* gas-phase reaction BH2(OEt) → BH3 + MeCHO: ωB97M(2)//PBE0-D3(BJ) (remark: not checked against measurements) enthalpy change of the reaction at 298 K 217.2 kJ/mol
* germanium (space group Fd-3m, No. 227), ordered alloy with Pb substituting for 1 of 16 Ge atoms, charge-neutral Ge15Pb cell with F-43m symmetry, under [111] uniaxial tensile stress, remaining stresses zero: r2SCAN meta-GGA volumetric strain at a tensile strain of 1% 0.7 %, volumetric strain at a tensile strain of 2.5% 1.7 %, volumetric strain at a tensile strain of 5% 3.6 %, volumetric strain at a tensile strain of 7.5% 5.5 %, volumetric strain at a tensile strain of 10% 7.6 %, volumetric strain at a tensile strain of 12.5% 9.6 %
* LaNiO3(001)/Pca2_1-ZrO2(001)/LaNiO3(001) heterostructure in short circuit with LaO electrode termination at both interfaces, 8 cation planes thick, cubic perovskite LaNiO3 strained to fit the film, abrupt single-domain model, polarization counted from cubic fluorite, at the interface that the polarization points away from: r2SCAN+rVV10 (remark: not checked against measurements; the electrode is strained by up to 5.7%; an electrode reconstructed) interfacial Zr–La contact density (Zr in the film, La in the electrode) 30.0 per nm², minimum distance between Zr in the film and La in the electrode 3.64 angstrom, mean contact distance between the film's zirconium and the electrode's lanthanum atoms 3.89 angstrom
* CHF3 adsorbed on hydroxylated hexagonal La2O3(0001) with 10.0 OH per nm², adsorbed as the whole molecule, 0.83 per square nanometre: HSE06-D3//r2SCAN+rVV10 (remark: not checked against measurements; one of several forms of this termination; the surface is metastable, as it has a lower form) adsorption energy E_ads (negative = exothermic) -0.39 eV
* bare Rh(111) surface, Cl atom (bonded to 3 Rh of the surface) of reacted ClF3 (split into Cl (on Rh) and 3 × F (on Rh)), adsorbate coverage of 1.01 per nm²: r2SCAN+rVV10 (remark: other products may be lower) Cl–Rh bond length to the surface 2.42 angstrom, perpendicular height above the outermost heavy atom of the adsorbate-free substrate 1.9 angstrom
* ferroelectric orthorhombic zirconium dioxide, vanadium substitutional on zirconium: HSE06 hybrid DFT (remark: this method missed its lab check on levels) ZPL energy for electron capture by the 0 charge state 2.95 eV, dFC (electron capture, initial charge state 0) 1.60 eV, mean energy of the phonons coupled to electron capture by a center of charge 0 75 meV, HR factor S, lower limit (e⁻ capture, charge state 0) 21.4, classical ΔEb for nonradiative electron capture at charge 0 0.29 eV, luminescence peak if a centre of charge 0 captures an electron radiatively 1.36 eV
* zinc-blende SiGe (space group F-43m, No. 216), cobalt substitutional on silicon, ordered compound, not a random alloy, M_tot(q = -1) = 2 μB, M_tot(q = -2) = 3 μB: r2SCAN meta-GGA (remark: this method missed its lab check) double acceptor level (1-/2-) above Ev 0.58 eV, double acceptor level (1-/2-) below Ec 0.19 eV
* amorphous mixed oxide of indium, gallium and zinc in the atomic proportions 1:1:2, In atom (neighbours O at 2.09, 2.10, 2.13, 2.25, 2.33 and 2.56 Å; nearest metal Zn at 3.21 Å; 3.46 Å from the defect) at interstitial H (charge 0; as H on metal; nearest metals Zn at 1.6 Å, Zn at 2.1 Å, Zn at 2.8 Å, Zn at 3.2 Å and In at 3.3 Å): HSE06 on r2SCAN geometries (remark: a learned potential made the glass; the structure isn't a minimum in HSE06; this form is never the stable one in HSE06) s-projected atomic spin population (PAW sphere) -0.001 electrons, p-projected spin density integrated over the atomic PAW sphere -0.001 electrons, local d spin magnetization in the PAW sphere 0.000 electrons
* o-phase Hf0.5Zr0.5O2 MIM stack (TiN(111) electrodes, O excess of 5.6 atoms nm⁻²), N atom (bonded to 5 Ti at 1.98 to 2.29 Å; 1.9 Å from the defect's centre; 0.7 Å into the electrode from the electrode's outer plane that the polarization points towards) at interstitial H (2.6 Å into the electrode from the electrode's outer plane that the polarization points towards) in a stack: r2SCAN ΔSCF (remark: atoms' shifts narrowly missed their lab check; one small model of the interface; the oxide has a head-to-head domain wall) BE(N 1s) from the Fermi level after calibration against a single measured line 397.18 eV, EB(N 1s) − mean EB(N 1s, defect-free electrode interior) 0.20 eV
* rutile TiO2 with 2 Sc for Ti and 1 O vacancy in 8 formula units, lowest arrangement found, (110) film at -2% biaxial strain, space group Imm2, the ideal rutile cell's axes a ≤ b, single domain at 0 K and fixed strain: r2SCAN+rVV10 with PBEsol's Born charges and ε∞ (remark: this method missed its lab check; for one orientation of the dopants; undoped rutile TiO2 comes out much too soft) average static permittivity ⟨εs⟩ 27.4, out-of-plane static κ 17.0, static k-value in the a direction 25.2, static εr along b 25.2, static dielectric tensor component εcc 31.8
* amorphous HfO2 with 6.7 OH/nm², reaction OH* + AcOH → OAc* + H2O (AcOH = acetic acid), supercell area of 1.19 nm²: r2SCAN+rVV10 (remark: one patch of a glass that a learned potential made) Bader charge on the reacting H atom in the transition state 0.64 e
* Cl-covered Si(001)-2×1, strained by +1.5% in its plane, reaction SiCl2(g) + Cl* → SiCl3* (insertion in a surface bond) at a surface Si atom, 2.44 nm² cell: r2SCAN+rVV10 (remark: not checked against measurements) activation barrier relative to the adsorbed state 0.28 eV, transition-state energy relative to the separated reactants 0.01 eV, activation energy for the back reaction 1.77 eV, overall reaction barrier, maximum energy rise from any state to a subsequent state 0.28 eV
* gas-phase reaction [La(OSiMe3)3]2 → 2 La(OSiMe3)3: a collision-limit estimate on r2SCAN-D4//PBE0-D3(BJ) (remark: not checked against measurements) common logarithm of an upper bound on the high-pressure-limit rate constant in s⁻¹ at 200 °C -4.5, common logarithm of an upper bound on the high-pressure-limit rate constant in s⁻¹ at 300 °C 0.0, common logarithm of an upper bound on the high-pressure-limit rate constant in s⁻¹ at 400 °C 3.2
* wurtzite GaN with 4.17% Ca and 4.17% Zr on the cation sublattice, zero pressure, single Ga44Ca2Zr2N48 SQS realization, lowest switching path found with all atoms free to move independently, 48 f.u.: DFT (PBEsol) (remark: not checked against measurements) barrier height for polarization switching 100.9 meV per formula unit
* AlB2-type Ga2Ca, cell and coordinates from the r²SCAN meta-GGA: HSE06 + Boltzmann transport with a constant mean free path (remark: not checked against measurements; the lattice has imaginary phonons at 295 K in one or more functionals) transverse Lorentz-force magnetoresistance Δρ/ρ (mean over three axes, B × MFP = 100 T nm) 0.46 %, transverse Lorentz-force magnetoresistance Δρ/ρ (mean over three axes, B × MFP = 1000 T nm) 21 %, longitudinal orbital magnetoresistance Δρ/ρ at Bℓ = 100 T nm, averaged over three axes 0.11 %, longitudinal orbital magnetoresistance Δρ/ρ at Bℓ = 1000 T nm, averaged over three axes 5.9 %
* gas-phase negative-ion formation process SeH + e⁻ → H⁻ + Se: CCSD(T)//ωB97X-D3(BJ) (remark: not checked against measurements) thermodynamic threshold energy at 0 K 2.44 eV
* reaction Mo((CH3)3CN)2(N(CH3)2)2(g) + 2 SiCl4(g) + 5 H2(g) → MoSi2(s) + 2 CH3C(CH2)CH3(g) + 2 CH3NCH2(g) + 8 HCl(g) + 2 NH3(g): rev-vdW-DF2 (remark: this method missed its lab check, putting depositions too far uphill) ΔE_rxn (electronic) 6.78 eV, Gibbs free energy of reaction at 200 °C and 1 bar partial pressure of each gas 1.95 eV, Gibbs free energy of reaction at 300 °C and 1 bar partial pressure of each gas 0.97 eV, Gibbs free energy of reaction at 400 °C and 1 bar partial pressure of each gas 0.00 eV
* gas-phase ion-pair dissociation e⁻ + SiBrI2 → SiI2⁺ + Br⁻ + e⁻: PBE0-D3(BJ)//ωB97X-D3(BJ) (remark: not checked against measurements) thermodynamic threshold energy at 0 K 7.76 eV
* bare Mo(110), reaction Mo(PhEt)2 → C16H19Mo* + H* (by C-H scission; Mo(PhEt)2 = bis(ethylbenzene)molybdenum), 1.12 nm² cell, gas at 10 Pa: transition-state theory on optB88-vdW//r2SCAN+rVV10 (remark: r2SCAN+rVV10 missed its lab check on sticking probabilities; a lower path may exist; crowded by its periodic images; the adsorbed molecule has a nearly broken bond) Arrhenius Ea of the reaction from the adsorbed state at 250 °C 0.35 eV, log10[k(250 °C)/s⁻¹] for the adsorbed precursor state reacting 10.6
* the gas-phase reaction Si(NHMe)(NMe2)3 → SiH(NMe2)3 + HN=CH2: ωB97M-V//PBE0-D3(BJ) (remark: not checked against measurements) one-step enthalpic barrier at 298 K 330.7 kJ/mol, one-step Gibbs energy of the transition state relative to the reactants at 298 K and 1 bar 338 kJ/mol, one-step Gibbs energy of the transition state relative to the reactants at 500 K and 1 bar 342 kJ/mol, one-step Gibbs energy of the transition state relative to the reactants at 700 K and 1 bar 346 kJ/mol
* gas-phase dissociative ionization e⁻ + GaMe3(C2H4) → GaMe2(C2H4)⁺ + CH3 + 2 e⁻: r2SCAN-D4//ωB97X-D3(BJ) (remark: not checked against measurements) thermodynamic threshold energy at 0 K 8.44 eV
* the aqueous conversion of [Sr(C5H7O2)(H2O)6]⁺ (dodecahedral, singlet, ligand bound by 2 carbonyl O) to [Sr(C5H7O2)(H2O)7]⁺ (tricapped trigonal prismatic, singlet, ligand bound by 2 carbonyl O), balanced by liquid water; ligand, in any protonation state: acetylacetonate: PBE0-D3(BJ)/SMD//B3LYP-D4 with no outer waters (remark: not checked against measurements) ΔG° at 25 °C 12.1 kJ/mol
* H interstitial in amorphous In-Zn-O (In:Zn = 1:1), mean across samples, EF at CBM, reservoir ½H2: r2SCAN meta-GGA (remark: a learned potential made the glass; the activation energy is too high, to judge by measurements) E_form,min + E_mig (long-range), charge +1 -0.27 eV
* polar orthorhombic (Pca21) ZrO2 with Co on 6.25% of the cation sites and compensating vacancies on 3.12% of the O sites, unstressed, one Zr30Co2O62 special quasi-random structure, single-domain, long axis labelled 1, positive 3 along the polarization relative to the fluorite parent phase: r2SCAN meta-GGA (remark: not checked against measurements) elastic modulus C11 310 GPa, elastic modulus C22 355 GPa, elastic modulus C33 367 GPa, elastic modulus C23 121 GPa, elastic modulus C13 96 GPa, elastic modulus C12 118 GPa